First-principles data

Zr<sub>2</sub>HfS<sub>2</sub>Te<sub>3</sub>Se (space group No. 1), Cm configuration, 31% heteroatomic pairs by PET-MAD-S 1.6 (machine-learned potential) (remark: doubtful: it includes the strain energy of another functional's geometry) => total energy minus that of the Cm configuration in which 44% of pairs are unlike 0.242 meV/atom
AlGa<sub>2</sub>P<sub>3</sub> (space group No. 8), Cm configuration, 39% heteroatomic pairs by GFN1-xTB (tight binding) => total energy minus that of the Cm configuration in which 44% of pairs are unlike 4.164 meV/atom
AlGa<sub>2</sub>N<sub>3</sub> (space group No. 8), Cm configuration, 39% heteroatomic pairs by MACE-MPA-0 (machine-learned potential) => total energy minus that of the Cm configuration in which 44% of pairs are unlike -0.957 meV/atom
B<sub>2</sub>SbAs (space group No. 8), Cm configuration, 50% heteroatomic pairs by PBEsol => total energy minus that of the Cm configuration in which 44% of pairs are unlike -5.080 meV/atom
ordered InSe<sub>1.25</sub>S<sub>0.75</sub> (space group No. 8), Cm configuration, 33% heteroatomic pairs by MACE-MPA-0+D3(BJ) (machine-learned potential) => total energy minus that of the Cm configuration in which 44% of pairs are unlike 0.177 meV/atom